Simulation summary

HfSi2 (hafnium disilicide) (No. 63), free-standing wire, 0.92 nm across and running along [100],, 15 atoms per unit cell, composition Hf5Si10, T = 300 K, transport along the wire axis, projected onto atomic spheres
functional: r2SCAN meta-GGA
remark: partly reconstructed from the ideal cut; magnetic here, unlike the bulk, perhaps spuriously; its moments gain little, and may vanish with more k-points
G_undercoordinated/G_total (ballistic): 85.0 %

monoclinic zirconia (No. 14), Hf substitutional on Zr paired with a Ge substitutional on Zr, charge +1, spin 1/2, about C1 symmetry, nucleus: O with 1 Ge at 1.92 Å, 1 Hf at 2.26 Å and 2 Zr at 2.28 to 2.79 Å, 2.46 Å from the atom with the most spin
functional: HSE06 hybrid DFT
smallest-magnitude principal value of the ¹⁷O hyperfine tensor: 0.08 MHz
intermediate-magnitude principal value of the ¹⁷O hyperfine tensor: -0.21 MHz
principal component of A(¹⁷O) with the largest absolute value: -51.4 MHz
core-polarisation term of the isotropic ¹⁷O HFCC: 14.6 MHz

amorphous mixed oxide of indium, gallium and zinc in the atomic proportions 2:3:1, O atom (bonded to 1 In and 2 Ga; 3.77 Å from the defect) at interstitial H (charge -1; as a hydroxyl; nearest metals Ga at 2.3 Å, Ga at 2.4 Å, In at 2.7 Å, In at 2.8 Å and In at 3.0 Å)
functional: r2SCAN meta-GGA
remark: not checked against measurements; a learned potential made the glass; metals trap two of the electrons, and in HSE06 such forms are almost never as stable as charge +1; includes a lasting rearrangement of the glass; without the cell's charged background, about 0.2 eV higher per unit of positive charge; with the core hole its sign may differ
initial-state O 1s binding energy relative to the average for oxygen in the defect-free film: -0.09 eV
initial-state O 1s core-level binding energy shift relative to the same atom in the defect-free structure: 0.17 eV

amorphous mixed oxide of indium, gallium and zinc in the atomic proportions 1:4:1, Ga atom (bonded to 5 O; 3.56 Å from the defect) at an O vacancy holding one H (charge +1; as H on metal; the missing O was bonded to 1 In and 2 Ga; nearest metals Ga at 2.1 Å, In at 2.5 Å, Ga at 2.6 Å, Ga at 3.2 Å and Ga at 3.4 Å)
functional: r2SCAN meta-GGA
remark: such values missed their lab check; a learned potential made the glass
⁷¹Ga quadrupolar coupling constant C_Q: 13.6 MHz
quadrupolar asymmetry parameter ηQ: 0.78

interstitial H atom close to the interface of HfO2/SiO2 with Si0.5Ge0.5(001) pseudomorphically strained to Si, 0.6 Å into the amorphous SiO2 from interface 1, the upper (001) face of Si0.5Ge0.5 against SiO2, bonded to 1 Ge + 1 Si at charge +1, bonded to 1 Si at charge -1
functional: HSE06 hybrid DFT
remark: one site in one model; its rebonding leaves an atom further out short of a bond; this method missed its lab check
isotropic hyperfine coupling constant A_iso of the 73Ge nucleus with the most spin density, charge state 0: -142.1 MHz

bare tetragonal SrTiO3(001), SrO-ended, ordered monolayer of the amine C10H6F17N (R-NH2 → RNH2*, R = 1H,1H,2H,2H-perfluorodecyl), 1-molecule cell, 1.65 molecules/nm²
functional: optB88-vdW on rev-vdW-DF2 geometries
remark: this kind of calculation missed its lab check; such changes were mostly too negative
Φ_coated − Φ_uncoated (step in E_vac at zero band bending): 0.10 eV

the gas-phase protolysis Sn(CH3)3Cl + HCl → Sn(CH3)2Cl2 + CH4
functional: CCSD(T)//ωB97X-D3(BJ)
remark: the same calculation in ωB97M-V missed its lab check on activation energies; its basis overbinds saddles with such heavy atoms, so the barrier is probably too low
Δ‡H at 298 K (singlet PES, referenced to separated reactants): 88.2 kJ mol⁻¹

monoclinic hafnium oxide, Nb substitutional on Hf paired with a Ca substitutional on Hf, charge 0, spin 1/2, about C1 symmetry, nucleus: Hf with 7 O at 2.04 to 2.22 Å, 2.21 Å from the atom with the most spin
functional: HSE06 hybrid DFT
remark: this charge is never the stable one; the isotropic part lacks core polarization
hafnium-177 hyperfine interaction tensor eigenvalue closest to zero: -14.1 MHz
principal component of A(¹⁷⁷Hf) with the second-largest magnitude: -15.0 MHz
largest-magnitude principal value of the ¹⁷⁷Hf hyperfine tensor: -16.6 MHz